M-YTaO$_{4}$ (C2/c), vacant oxygen site (Va$_{\mathrm{O}}$), site 8f at 0.24 0.47 0.21 by r²SCAN with HSE06 band edges → zero-phonon line energy E$_{ZPL}$ for capture of a hole by the defect with charge +1 3.44 eV, lattice relaxation energy for hole capture by the +1 charge state 1.36 eV, average phonon energy for hole capture in charge state +1 45 meV, lower-bound Huang-Rhys factor for capture of a hole by the defect with charge +1 30.0, classical hole capture barrier from the configuration coordinate diagram (initial charge +1) 0.80 eV, free-to-bound emission peak (radiative hole capture, initial q = +1) 2.09 eV
GdHBrCl (P$\bar{3}$m1) by r²SCAN+rVV10 → monolayer strain on release from the crystal 0.0 %, centre-to-centre layer separation in the crystal 6.72 Å, shortest interatomic distance between layers 3.67 Å
Zn$_{4}$SeS$_{3}$ (P$\bar{4}$3m), lithium substitutional on zinc (Li$_{\mathrm{Zn}}$) by DD-RSH-CAM (remark: further charges may be stable) → transition level (+1/-1) above E$_{v}$ 0.55 eV, transition level (+1/-1) below E$_{c}$ 3.16 eV
Cu$_{2}$In$_{2}$SeS$_{3}$ (C2), (20$\bar{1}$) slab, outermost layer S, subsurface In, from the bulk band edges by DFT-r2SCAN → electron affinity 5.06 eV
AgZnGaS$_{3}$ (Cm) by r²SCAN with HSE06 band edges → p-type doping limit above the VBM 0.07 eV, n-type doping limit (E$_{CBM}$ − E$_{F}$) 0.52 eV
ScPd$_{2}$Zn$_{2}$ (C2/m), (110) slab, outermost layer Sc, subsurface Zn by DFT-r2SCAN → work function 2.84 eV
HgCd$_{7}$Te$_{8}$ (F$\bar{4}$3m), native cadmium interstitial (Cd$_{\mathrm{i}}$), in the growth that favours it most by r²SCAN+rVV10 with HSE06 band edges (remark: further charges may be stable) → ΔE$_{f}$(q = +2) with the Fermi energy at the VBM -0.09 eV, ΔE$_{f}$(q = +1) with the Fermi energy at the VBM 1.15 eV, ΔE$_{f}$(q = 0) with the Fermi energy at the VBM 2.41 eV
LiNb$_{3}$O$_{8}$ (Cmcm), interstitial hydrogen (H$_{\mathrm{i}}$), in the growth that favours it most by r²SCAN with HSE06 band edges (remark: further charges may be stable) → ΔE$_{f}$(q = +1) with the Fermi energy at the VBM -2.75 eV, ΔE$_{f}$(q = -1) with the Fermi energy at the VBM 5.84 eV